DFT results

We ran PBE+D4 on substitutional nitrogen on the oxygen site in silica (SiO$_2$) [I4$_1$/amd, tetragonal] (x_N = 12.5%) and found that its net spin moment of the cell is 1 μB and its largest spin moment on one atom is 0.904 μB.
When a neutral vacancy on the rubidium sublattice in rock-salt rubidium bromide (Br-rich limit, 32-atom supercell) is calculated with PET-OMat-S (machine-learned potential), the formation energy is -0.8 eV.
When Ga$_4$InP$_3$As$_2$ (11-20) [R3m, rhombohedral] (4.0 Å thick) is calculated with rev-vdW-DF2, the calculated band gap is 1.7 eV.
We ran PET-OMat-S (machine-learned potential) on substitutional gallium on the germanium site (site 4 of 6) in SnGe$_6$Pb [P3m1, trigonal] (1/24 substitution) and found that its substitution energy is 0.0 eV.
When substitutional antimony on the selenium site (site 1 of 2) in Mo$_2$SSe$_2$Te [P3m1, trigonal] (1/8 substitution) is calculated with r2SCAN+D3(BJ), the substitution energy is 2.0 eV.
We ran PET-OMAD-S (machine-learned potential) on a sheet of AlGa5Se3S3 and found that its highest zone-centre vibration of the computed cell is 408.4 cm⁻¹ and its energy of mixing from Ga2SeS and Al2SeS as such sheets is -4.526 meV/atom.
When Cr$_2$Nb$_2$CN (110) [P4mm, tetragonal] (6.4 Å thick) is calculated with GGA-PBEsol, the work function is 4.1 eV.
When GaAlO$_3$ [R-3, rhombohedral] is calculated with MACE-MPA-0 (machine-learned potential), the highest zone-centre vibration of the computed cell is 679.9 cm⁻¹ and the energy of mixing from Al2O3 and Ga2O3 in the R-3 structure is 10.06 meV/atom.
When the (110) surface plane of aluminum nitride (AlN) [Fm-3m, cubic] (7.2 Å thick) is calculated with PBE+D3(BJ) (remark: doubtful: it includes the strain energy of another functional's geometry), the surface energy is 3.9 J/m2.
We ran PBE+D3 on Hg6SeTe5 [Cm] (remark: doubtful: it includes the strain energy of another functional's geometry) and found that its formation energy is -0.1 eV/atom.
When a slab cut parallel to the (001) plane of hafnium carbide (HfC) (roughly 9 Å in thickness, outermost Hf sites occupied by Zr) is calculated with GGA-PBEsol, the calculated band gap is 0.0 eV.
We ran SCAN on a neutral Na vacancy in NaLiPt4 [F-43m] (24-atom cell) (remark: doubtful) and found that its density of states within about 0.4 eV of the Fermi level is 0.432 states/eV per atom.